DFT results

LAK on r²SCAN geometries run on non-crystalline InGaZnO4, O atom (bonded to 1 In, 1 Ga and 1 Zn; 3.74 Å from the defect) at an O vacancy holding one H (charge -1; as H on metal; the missing O was bonded to 2 In and 1 Ga; nearest metals Ga at 2.1 Å, Ga at 2.3 Å, In at 2.6 Å, In at 2.8 Å and In at 3.5 Å) (remark: such values missed their lab check; a learned potential made the glass; it may ionize in a larger cell; metals trap two of the electrons, and in HSE06 such forms are almost never as stable as charge +1) finished: ¹⁷O quadrupole coupling C_Q (eQV_zz/h) = 4.03 MHz